When orthorhombic SnGeSi$_{4}$ (space group C222$_{1}$) is calculated with LDA (remark: doubtful: it includes the strain energy of another functional's geometry), the formation energy is 0.08 eV per atom.

We ran PBEsol on Zr2NbN3 (space group P-3m1) and found that its formation energy is -1.72 eV per atom.

We ran PBEsol on trigonal Mg$_{3}$HgS$_{4}$ (space group P3m1) and found that its formation energy is -1.10 eV per atom.

We ran PBE+D3(BJ) on tetragonal LaAlS$_{3}$ (space group I-4m2) and found that its formation energy is -1.59 eV per atom.

We ran rev-vdW-DF2 on orthorhombic Al$_{3}$B$_{5}$P$_{8}$ (space group Pmm2) and found that its formation energy is 0.14 eV per atom.

We ran PBE on MnFe6Ni (space group P4/mmm) and found that its formation energy is 0.04 eV per atom.

When cubic Cs$_{4}$CdPb$_{3}$Br$_{12}$ (space group Im-3m) is calculated with PBEsol, the formation energy is -1.39 eV per atom.

We ran r²SCAN on rhombohedral Au$_{3}$Zn$_{2}$ (space group R-3m) (remark: doubtful: it includes the strain energy of another functional's geometry) and found that its formation energy is -0.05 eV per atom.